{"formula": "Hf3Te2", "sg": "No. 139", "case": "(001) face", "xc": "r2SCAN+rVV10", "electron work function [eV]": 4.1}
{"formula": "AlVO3", "sg": "No. 148", "xc": "r2SCAN+rVV10", "volumetric mass density [g/cm³]": 4.56, "ΔE vs. competing phases [meV per atom]": 32, "atomisation energy per atom [eV/atom]": 6.44}
{"formula": "RhSbSe", "sg": "No. 198", "xc": "DD-r2SCANH with spin-orbit coupling", "minimum direct energy gap less the fundamental gap with the dielectric-dependent hybrid DD-r²SCANH [eV]": 0.36}
{"formula": "Ag6SiO4(SO4)", "sg": "No. 141", "xc": "r2SCAN meta-GGA", "volumetric mass density [g/cm³]": 6.39, "ΔE vs. competing phases [meV per atom]": -13, "atomisation energy per atom [eV/atom]": 4.05}
{"formula": "Ni5Zn2Sb", "sg": "Cmmm", "xc": "r2SCAN meta-GGA", "net magnetic moment μ [μB per atom]": 0.0}
{"formula": "Sc2MgGa2", "sg": "No. 127", "xc": "r2SCAN meta-GGA", "G [GPa]": 50, "Young's modulus [GPa]": 123}
{"formula": "Cr15Ta16O84(SO4)", "sg": "No. 160", "xc": "r2SCAN+rVV10", "calculated energy band gap [eV]": 2.2}
{"formula": "Eu3Tl2", "sg": "No. 15", "xc": "r2SCAN+rVV10", "particle elongation (Gibbs–Wulff construction)": 1.16, "flatness of the Wulff construction": 1.01, "percentage area of the main crystallographic form in the equilibrium habit [%]": 25, "⟨γ⟩_Wulff [J/m²]": 0.766, "energy of formation of a 5 nm nanocrystal [eV/atom]": -0.258, "sphericity of the Wulff shape": 0.95}
{"formula": "LaZn3Si", "sg": "I4mm", "case": "(112) surface", "xc": "r2SCAN meta-GGA", "surface energy [J/m²]": 1.2}
{"formula": "MgMnO3", "sg": "No. 148", "case": "element: Mn", "xc": "r2SCAN+U+V", "average Hubbard interaction ⟨U⟩ by the linear-response (LR) method at the r2SCAN level [eV]": 6.92, "mean linear-response V (metal–ligand, r2SCAN) [eV]": 1.14}
{"formula": "K2GeTe4", "sg": "No. 14", "xc": "r2SCAN meta-GGA", "G [GPa]": 5, "Young's modulus [GPa]": 13}
{"formula": "Cu2Au6Ga", "sg": "No. 136", "case": "(101) face", "xc": "r2SCAN meta-GGA", "electron work function [eV]": 4.7}
{"formula": "Sr16Sc31SbO64", "sg": "No. 8", "case": "gap: HSE06", "xc": "the Bethe-Salpeter equation (on r2SCAN's bands)", "BSE binding energy of the lowest singlet exciton [eV]": 0.395, "E(S1) − E(T1) [meV]": 51.3}
{"formula": "Sc4PS3", "sg": "No. 221", "xc": "r2SCAN meta-GGA", "surface energy for the energetically favored orientation and termination [J/m²]": 0.62, "electron work function for the energetically most favorable surface orientation and termination [eV]": 2.66}
{"formula": "Dy4Pd3AgBi4", "sg": "P-43m", "xc": "r2SCAN meta-GGA", "remark": "4f moments left out", "net magnetic moment μ [μB per atom]": 0.0}
{"formula": "CaPd2Si2", "sg": "No. 139", "xc": "RPBE", "remark": "+0.82 eV on another face", "RPBE adsorption energy difference E_ads(H) − E_ads(S) [eV]": 1.64}